Simulation summary

Q: What does LAK on r²SCAN geometries give for a Zn atom (bonded to 4 O at 1.89 to 2.10 Å) in InGaZnO4 (amorphous, low density, 5.53 g/cm³) (quenched, defect-free, sample ID 7) (remark: such values missed their lab check; a learned potential made the glass)?
A: The zinc-67 quadrupolar coupling C_Q is -19.5 MHz.

Task: estimate the DFT-r2SCAN result for a Zn atom (bonded to 4 O at 1.97 to 2.04 Å) in amorphous multicomponent oxide with In, Ga and Zn cations in a mole ratio of 1:2:1 (quenched, defect-free, sample ID 2) (remark: such values missed their lab check; a learned potential made the glass).
Answer: zinc-67 quadrupolar coupling C_Q 19.5 MHz and asymmetry parameter η of the electric field gradient tensor 0.50

Task: estimate the LAK on r²SCAN geometries result for a Zn atom (bonded to 4 O at 1.91 to 2.02 Å) in amorphous multicomponent oxide with In, Ga and Zn cations in a mole ratio of 2:1:1 (quenched, defect-free, sample ID 2) (remark: such values missed their lab check; a learned potential made the glass).
Answer: zinc-67 quadrupolar coupling C_Q -19.2 MHz

Q: What does r²SCAN with semicore states give for a Zn atom (bonded to 4 O at 1.95 to 2.02 Å) in amorphous multicomponent oxide with In, Ga and Zn cations in a mole ratio of 4:2:3 (quenched, defect-free, sample ID 5) (remark: such values missed their lab check; a learned potential made the glass)?
A: The zinc-67 quadrupolar coupling C_Q is 20.2 MHz.

Task: estimate the DFT-r2SCAN result for a Zn atom (bonded to 3 O; to 4 O without the defect; 2.36 Å from the defect) at an O vacancy holding one H (charge +1; as H on metal; the missing O was bonded to 4 Zn; nearest metals Zn at 1.9 Å, Zn at 2.1 Å, Zn at 2.4 Å, Zn at 2.8 Å and Zn at 2.9 Å) in amorphous multicomponent oxide with In, Ga and Zn cations in a mole ratio of 1:1:4 (remark: such values missed their lab check; a learned potential made the glass).
Answer: zinc-67 quadrupolar coupling C_Q 42.3 MHz and asymmetry parameter η of the electric field gradient tensor 0.36

Task: estimate the LAK on r²SCAN geometries result for a Zn atom (bonded to 5 O; 3.94 Å from the defect) at an O vacancy holding two H (charge +2; as one H on metal and a hydroxyl; the missing O was bonded to 2 In, 1 Ga and 1 Zn; nearest metals Ga at 1.7 Å, In at 2.2 Å, Zn at 2.6 Å, In at 2.7 Å and Ga at 3.7 Å) in amorphous multicomponent oxide with In, Ga and Zn cations in a mole ratio of 1:3:2 (remark: such values missed their lab check; a learned potential made the glass).
Answer: zinc-67 quadrupolar coupling C_Q 10.5 MHz

Task: estimate the DFT-r2SCAN result for a Zn atom (bonded to 3 O and 1 H; to 4 O without the defect; 1.76 Å from the defect) at interstitial H (charge -1; as H on metal; nearest metals Zn at 1.6 Å, Zn at 1.8 Å, Zn at 2.8 Å, Zn at 3.2 Å and Ga at 3.3 Å) in amorphous Ga-Zn mixed oxide with a molar Ga-to-Zn ratio of 1:2 (remark: such values missed their lab check; a learned potential made the glass; usually not the lowest form at this charge; includes a lasting rearrangement of the glass; the sign means little, as η is near 1).
Answer: zinc-67 quadrupolar coupling C_Q -14.9 MHz and asymmetry parameter η of the electric field gradient tensor 0.90

Q: What does LAK on r²SCAN geometries give for a Zn atom (bonded to 4 O; 3.03 Å from the defect) at interstitial H (charge -1; as a hydroxyl; nearest metals In at 2.5 Å, Zn at 2.5 Å, In at 2.9 Å, Zn at 3.0 Å and In at 3.2 Å) in amorphous In-Ga-Zn oxide (In:Ga:Zn = 2:2:1) (remark: such values missed their lab check; a learned potential made the glass; metals trap two of the electrons, and in HSE06 such forms are almost never as stable as charge +1; includes a lasting rearrangement of the glass)?
A: The zinc-67 quadrupolar coupling C_Q is 10.9 MHz.

Q: What does HSE06 on r²SCAN geometries give for a Zn atom (bonded to 4 O at 1.88 to 2.11 Å) in amorphous multicomponent oxide with In, Ga and Zn cations in a mole ratio of 3:1:1 (quenched, defect-free, sample ID 2) (remark: such values missed their lab check; a learned potential made the glass)?
A: The zinc-67 quadrupolar coupling C_Q is 25.8 MHz.

Task: estimate the r²SCAN with semicore states result for a Zn atom (bonded to 4 O at 1.96 to 2.09 Å) in amorphous In-Zn mixed oxide with a molar In-to-Zn ratio of 1:5 (quenched, defect-free, sample ID 2) (remark: such values missed their lab check; a learned potential made the glass).
Answer: zinc-67 quadrupolar coupling C_Q 20.8 MHz

Q: What does HSE06 on r²SCAN geometries give for a Zn atom (bonded to 4 O; 2.52 Å from the defect) at interstitial H (charge -1; as a hydroxyl; nearest metals Zn at 2.5 Å, In at 2.6 Å, In at 2.7 Å, Zn at 2.8 Å and In at 2.8 Å) in amorphous In-Zn mixed oxide with a molar In-to-Zn ratio of 1:1 (remark: such values missed their lab check; a learned potential made the glass; it may ionize in a larger cell; metals trap two of the electrons, and in HSE06 such forms are almost never as stable as charge +1; includes a lasting rearrangement of the glass)?
A: The zinc-67 quadrupolar coupling C_Q is -23.0 MHz.

Task: estimate the r²SCAN with semicore states result for a Zn atom (bonded to 4 O at 1.92 to 2.00 Å) in amorphous In-Ga-Zn oxide (In:Ga:Zn = 3:1:2) (defect-free, quenched sample 4) (remark: such values missed their lab check; a learned potential made the glass).
Answer: zinc-67 quadrupolar coupling C_Q 13.4 MHz

Q: What does r²SCAN with semicore states give for a Zn atom (bonded to 4 O at 1.94 to 2.07 Å) in amorphous In-Zn mixed oxide with a molar In-to-Zn ratio of 2:1 (quenched, defect-free, sample ID 2) (remark: such values missed their lab check; a learned potential made the glass)?
A: The zinc-67 quadrupolar coupling C_Q is 19.0 MHz.

Q: What does r²SCAN with semicore states give for a Zn atom (bonded to 4 O at 1.97 to 2.03 Å) in amorphous In-Zn oxide (In:Zn = 1:3) (defect-free, quenched sample 1) (remark: such values missed their lab check; a learned potential made the glass; the sign means little, as η is near 1)?
A: The zinc-67 quadrupolar coupling C_Q is 16.3 MHz.

Task: estimate the HSE06 on r²SCAN geometries result for a Zn atom (bonded to 4 O; 2.56 Å from the defect) at an O vacancy holding two H (charge +2; as one H on metal and a hydroxyl; the missing O was bonded to 1 In, 1 Ga and 2 Zn; nearest metals In at 2.0 Å, Zn at 2.2 Å, Zn at 2.4 Å, Ga at 2.6 Å and Zn at 3.5 Å) in amorphous multicomponent oxide with In, Ga and Zn cations in a mole ratio of 1:1:2 (remark: such values missed their lab check; a learned potential made the glass; includes a lasting rearrangement of the glass).
Answer: zinc-67 quadrupolar coupling C_Q -20.4 MHz

Q: What does LAK on r²SCAN geometries give for a Zn atom (neighbours O at 1.88, 1.98 and 2.01 Å; H at 1.61 Å; nearest metal Zn at 3.15 Å; 1.61 Å from the defect) at an O vacancy holding one H (charge +1; as H on metal; the missing O was bonded to 1 Ga and 3 Zn; nearest metals Zn at 1.7 Å, Zn at 1.8 Å, Zn at 2.6 Å, Ga at 3.2 Å and Ga at 3.2 Å) in amorphous Ga-Zn mixed oxide with a molar Ga-to-Zn ratio of 1:1 (remark: such values missed their lab check; a learned potential made the glass; includes a lasting rearrangement of the glass)?
A: The zinc-67 quadrupolar coupling C_Q is 23.1 MHz and the asymmetry parameter η of the electric field gradient tensor is 0.42.